| compound | system | functional | remark | result |
|---|---|---|---|---|
| α-In2Se3-type Al2Te3 bilayer with the fourfold sides facing outward, sliding AbBcA BaCcB → AbBcA CbAaC | sites labeled bottom to top, uppercase for anions and lowercase for cations | DFT-LDA | not checked against measurements; a change to the β form may be easier than sliding | sliding barrier 22.61 meV per unit cell; sliding barrier per area 1.603 meV/Å² |
| bilayer of GaSe-type GaInSe2 (Se-Ga-In-Se from the bottom) sliding from AbbA BccB to AbbA CaaC stacking | sites labeled bottom to top, uppercase for anions and lowercase for cations | r2SCAN+rVV10 | not checked against measurements | sliding barrier (out of AbbA CaaC stacking) 14.16 meV per unit cell |